With evGW@r2SCAN, we obtain for ordered Sn₀.₂₅Si₀.₇₅ (P3m1, #156) (-2% uniaxial strain along [0001]) a theoretical lowest direct band-gap energy E_dir of 0.718 eV.
Calculations on Ca2SnSe3 (P-3m1) (on the lattice of Ca2SnS3) with M11 yield a theoretical lowest direct band-gap energy E_dir of 5.767 eV.
Calculations on GaInCuNaTe₄ (I-4, #82) with r2SCAN+rVV10+SOC yield a theoretical lowest direct band-gap energy E_dir of 0.615 eV.
With r2SCAN, we obtain for BaLi₂SiO₄ (I-42m, #121) a theoretical lowest direct band-gap energy E_dir of 5.464 eV.
With HSE06, we obtain for Cd₃AsBr₃ (Pm, #6) a theoretical lowest direct band-gap energy E_dir of 1.624 eV.
With r2SCAN+D3(BJ)-ATM, we obtain for TiGeO₄ (C2/m, #12) a theoretical lowest direct band-gap energy E_dir of 3.613 eV.
With MN15, we obtain for ordered In₀.₅Ga₀.₅P₀.₅As₀.₅ (Pmm2, #25) (-1.2% uniaxial strain along [001]) a theoretical lowest direct band-gap energy E_dir of 2.417 eV.
With PBEsol, we obtain for ScYGe₂O₇ (C2, #5) (-1.6% biaxial strain in the (001) plane) a theoretical lowest direct band-gap energy E_dir of 4.123 eV.